- HfO2(-111) (monoclinic, chlorinated surface, 9.2 Cl/nm²), reaction Hf(HCOO)3* + Cl* → Hf vacancy + HfCl(HCOO)3(g) at a top Hf atom (originally bonded to 4 O and 3 Cl), in-plane supercell area: 1.31 nm2: r2SCAN+rVV10 (remark: not checked against measurements; includes the strain of a crowded layer; may include a rearrangement of the surface) desorption energy (E_des) of the etch product 3.31 eV
- gas-phase reaction Al(iPr-amd)(C2H5)2 → AlH(iPr-amd)(C2H5) + C2H4, iPr-amd: N,N'-diisopropylacetamidinate: optB88-vdW//PBE0-D3(BJ) (remark: the same calculation in ωB97M-V missed its lab check on main-group barriers) ΔH‡(298 K), single step 191.2 kJ/mol
- gas-phase reaction WO2Br2 → WOBr2 + O: a collision-limit estimate on r2SCAN-D4//PBE0-D3(BJ) (remark: not checked against measurements; a ground state's spin is unsure) log10 of the upper-bound first-order rate constant (s⁻¹) in the high-pressure limit at 200 °C -58.9, log10 of the upper-bound first-order rate constant (s⁻¹) in the high-pressure limit at 300 °C -45.5, log10 of the upper-bound first-order rate constant (s⁻¹) in the high-pressure limit at 400 °C -36.0
- peroxide defect formed by hole self-trapping (charge state +2) in low-density a-InGaZnO4 (5.53 g/cm³), on atoms within a few Å of an O site at the VBM, initially bonded to Ga (1.84 Å), Zn (1.87 Å) and Zn (1.91 Å): DFT (r2SCAN) (remark: a learned potential made the glass; not checked against measurements, and a related check on crystals missed; one site in one model; the holes would rather be in the valence band) transition level ε(2+/0) measured down from the CBM 1.51 eV, transition level ε(2+/0) measured from the VBM -0.02 eV
- (0001)-oriented β-Si3N4 with 6.0 NH2 and 6.0 NH surface species per nm², band of the bend of CH bonded to two C and Hf (mixed with the C-C stretch of CH bonded to two C and Hf; the 3rd highest in wavenumber of 5 such; 2 modes per cell) at the reacting site after the step N-H* + HfCp(NMe2)3 → N-Hf(C5H5)(NMe2)2* + HNMe2, slab model with a cell area of 1.5 nm²: rev-vdW-DF2 (remark: such values missed their lab check in r2SCAN+rVV10; the product may have lower forms) intensity-weighted mean harmonic frequency 1003 cm-1
- freestanding (010)-oriented Hf0.5Zr0.5O2 thin film 6 cation layers thick, cut from the ferroelectric orthorhombic Pca2_1 phase, c is the polar axis, cation planes alternate between Hf and Zr, in-plane strain +1.5% (biaxial), nothing adsorbed: r2SCAN on r2SCAN+rVV10 geometries (remark: not checked against measurements; it may have no barrier to the lower form; only metastable) surface energy γ (mean of both faces, relative to the equally strained crystal) 1.88 J m-2, excess energy over the strain-free bulk monoclinic polymorph (P21/c) 602.4 meV per cation, absolute vacuum-level difference between the two surfaces 0.00 eV
- amorphous oxide of In and Ga in the atomic ratio 3:1, O atom (bonded to 3 In; 3.21 Å from the defect) at interstitial H (charge -1; as a hydroxyl; nearest metals In at 2.6 Å, In at 2.7 Å, In at 2.8 Å, In at 2.9 Å and In at 3.1 Å): DFT (r2SCAN) (remark: such values missed their lab check; a learned potential made the glass; it may ionize in a larger cell; metals trap two of the electrons, and in HSE06 such forms are almost never as stable as charge +1) ¹⁷O C_Q 5.20 MHz, asymmetry parameter η of the electric field gradient tensor 0.59
- 4H-silicon carbide, Co dopant on a Si site, Si_h site, net magnetic moment 3 μB at q = 0 and 4 μB at q = -1, not the lowest-energy form but a metastable one at q = 0: DD-r2SCAN (remark: the spin is unsure) configuration coordinate displacement ΔQ for the 0/-1 transition 0.72 amu^½ Å, largest single-atom relaxation between charge states 0 and -1 0.05 Å
- SiF3⁺ formation from gas-phase SiF3I (e⁻ + SiF3I → SiF3⁺ + I + 2e⁻): B2GP-PLYP-D3(BJ)//ωB97X-D3(BJ) (remark: not checked against measurements) thermochemical threshold at 0 K 12.45 eV
- gaseous Sn(guan)2, guan: N,N'-diisopropyl-2-dimethylamidoguanidinato: PBE0-D3(BJ) r_min(Sn–N), centre to ligand 2.207 Å, longest tin-nitrogen distance from centre to ligand 2.383 Å, intrinsic atomic orbital (IAO) charge of the central Sn atom 0.66 e, net Bader charge on the Sn center 1.21 e
- hydroxylated α-cristobalite SiO2(101) (single silanols, 4.9 OH/nm²), band of the Si-O stretch of OH bonded to Si (mixed with the bend of OH bonded to Si; motion of the slab's own bonds; the lower in wavenumber of 2 such; 7 modes per cell), slab model with a cell area of 1.6 nm²: r2SCAN+rVV10 (remark: such values missed their lab check in r2SCAN+rVV10) harmonic wavenumber of the lowest mode in the band 889 cm-1, maximum harmonic wavenumber among the band's modes 912 cm-1
- [Hg(C2H8N2)(H2O)4]2+ (solvent: water), octahedral, singlet, ligand bound by 2 amine N; ligand, in any protonation state: ethylenediamine: B3LYP-D4/C-PCM with 12 explicit outer waters average Hg–N(amine) bond length 2.354 Å, average mercury–water bond length 2.514 Å, number of solute–outer water hydrogen bonds with the solute as donor 12, number of H-bonds accepted from outer-shell waters 4